Simulation summary

compound & symmetry & method & atomic volume [A^3/atom] \\
\hline
Pt4La2MgCa3 & C222, No. 21 & PBEsol & 24 \\
Bi2RbCsO5 & P1, No. 1 & AM05 & 24 \\
TiNb10 & C2/m & r2SCAN & 18 \\
CuMgCa3Se5 & Imm2, No. 44 & PBEsol & 23 \\
Sc2YLaO8 & Cm, No. 8 & SevenNet-0 (machine-learned potential) & 13 \\
Pd4Au3 & C2/m & EAM (force field) & 16 \\
Pd3W & Fmmm, No. 69 & SOGGA & 14 \\
CuSrBaSb & F-43m, No. 216 & PET-OMat-S+D3(BJ) (machine-learned potential) & 31 \\